crystal & system & functional & remark & result \\
\hline
amorphous Al$_2$O$_3$ surface bearing 7.2 OH groups per nm² & reaction Si3H8 → SiH(SiH3)2* + H*, 1.11 nm² supercell, gas pressure 10 Pa & transition-state theory on optB88-vdW//r²SCAN+rVV10 & r2SCAN+rVV10 missed its lab check on sticking probabilities; a higher saddle may lie on the way; includes a surface proton's move; one patch of a glass that a learned potential made; the slab has a lower form; with estimated vibrations & decadic logarithm of the rate coefficient in s⁻¹ for reaction out of the adsorbed state at 250 °C -3.5 \\
amorphous Si3N4 with 4.3 NH2 and 4.3 NH per nm² & reaction [C5H7O2]* + HfCp(NMe2)3 → NMe2* + [C5H7O2]Hf(C5H5)(NMe2)2 (HfCp(NMe2)3 = (cyclopentadienyl)tris(dimethylamido)hafnium) at a full inhibitor layer of acetylacetone (enol) (bound by Hacac + NH2* → C5H7O2* + NH3; 3.4 per nm²), less one molecule per cell,, 1.16 nm² cell, gas at 10 Pa & transition-state theory on rev-vdW-DF2//r²SCAN+rVV10 & not checked against measurements; from a constrained structure, not a true saddle; its edge-sharing tetrahedra may be unusually reactive; one patch of a glass that a learned potential made; the slab has a lower form; with estimated vibrations & decadic logarithm of the rate coefficient in s⁻¹ for reaction out of the adsorbed state at 250 °C -31.2 \\
amorphous HfO$_2$ surface bearing 6.7 OH groups per nm² & reaction O-H* + HfCl4 → O-HfCl3* + HCl at a full inhibitor layer of butylphosphonic acid (bound by BuPO3H2 + OH* → PC4H10O3* + H2O; 3.3 per nm²), 1.19 nm² supercell, gas pressure 10 Pa & transition-state theory on ωB97M-V//r²SCAN+rVV10 & not checked against measurements; one patch of a glass that a learned potential made; the top may be a constrained point on the way into the layer; with estimated vibrations & decadic logarithm of the rate coefficient in s⁻¹ for reaction out of the adsorbed state at 250 °C 3.5 \\
amorphous SiO2 with 4.1 OH per nm² & reaction O-H* + HfCp(NMe2)3 → O-Hf(C5H5)(NMe2)2* + HNMe2 (HfCp(NMe2)3 = (cyclopentadienyl)tris(dimethylamido)hafnium) at a full inhibitor layer of butanoic acid (bound by nPrCOOH + OH* → C4H7O2* + H2O; 3.4 per nm²), less one molecule per cell,, 1.45 nm² cell, gas at 10 Pa & transition-state theory on optB88-vdW//r²SCAN+rVV10 & not checked against measurements; from a constrained structure, not a true saddle; one patch of a glass that a learned potential made; the slab has a lower form; with estimated vibrations & decadic logarithm of the rate coefficient in s⁻¹ for reaction out of the adsorbed state at 250 °C 11.4; log10 of the rate constant of the reverse reaction in s⁻¹ at 250 °C 6.1; log10 of the reaction probability per impingement at T = 250 °C 0.0 \\
Ru(0001) (clean surface) & reaction Hf(NEtMe)4 → Hf(NEtMe)3* + NEtMe* (Hf(NEtMe)4 = tetrakis(ethylmethylamido)hafnium) at a full inhibitor layer of pyridine (bound by pyridine → pyridine*; 2.5 per nm²), 1.57 nm² supercell, gas pressure 10 Pa & transition-state theory on optB88-vdW//r²SCAN+rVV10 & not checked against measurements; an unconfirmed saddle; the inhibitors move aside, over an unknown barrier; with estimated vibrations & decadic logarithm of the rate coefficient in s⁻¹ for reaction out of the adsorbed state at 250 °C 3.6 \\
Mo(110) (clean surface) & reaction MoCl5 → MoCl4* + Cl* at a full inhibitor layer of aniline (bound by aniline → C6H6N* + ½ H2; 2.6 per nm²), 1.54 nm² supercell, gas pressure 10 Pa & transition-state theory on optB88-vdW//r²SCAN+rVV10 & not checked against measurements; each molecule is taken to wait as the bound ion; from a constrained structure, not a true saddle; the adsorbed precursor is ionized, so this holds only at about one per cell; the inhibitors move aside, over an unknown barrier; the top may be a constrained point on the way into the layer; with estimated vibrations & decadic logarithm of the rate coefficient in s⁻¹ for reaction out of the adsorbed state at 400 °C -3.1 \\
bare TiN(100) & reaction Mo(C6H6)2 → C12H11Mo* + H* (by C-H scission, on the surface's metal atoms) at a full inhibitor layer of acetylacetone (enol) (bound by Hacac → C5H7O2* + ½ H2; 3.4 per nm²), less one molecule per cell,, 1.78 nm² cell, gas at 10 Pa & transition-state theory on optB88-vdW//r²SCAN+rVV10 & not checked against measurements; from a constrained structure, not a true saddle; its electronic state is in doubt; with estimated vibrations & decadic logarithm of the rate coefficient in s⁻¹ for reaction out of the adsorbed state at 250 °C -15.6 \\
W(110) (clean surface) & reaction [C2H6N]* + Hf(OiPr)4 → OiPr* + [C2H6N]Hf(OiPr)3 (Hf(OiPr)4 = tetraisopropoxohafnium) at a full inhibitor layer of bis(dimethylamino)dimethylsilane (bound by SiMe2(NMe2)2 → SiC4H12N* + C2H6N*; 1.3 per nm²), 1.48 nm² supercell, gas pressure 10 Pa & transition-state theory on rev-vdW-DF2//r²SCAN+rVV10 & not checked against measurements; from a constrained structure, not a true saddle; with estimated vibrations & decadic logarithm of the rate coefficient in s⁻¹ for reaction out of the adsorbed state at 250 °C -10.0 \\